Computed values

According to r2SCAN+rVV10, a surface Ru atom (bonded to 2 H and 9 Ru, and to Si of the adsorbate; 0.1 Å above the adsorbate-free surface's top heavy atom; one of 2 alike) beside intact adsorbed SiCl2 on Ru(0001) surface with a monolayer of hydrogen adsorbed at fcc hollow sites (adsorbed at an areal density of 0.99/nm²) (remark: a bond of the surface opens) has a bonded Ru–H distance of 1.79 Å, a shortest Ru–Ru bond length of 2.67 Å, a Ru-Ru bond length (max) of 2.75 Å and a length of the Ru-Si bond to the adsorbed species of 2.32 Å.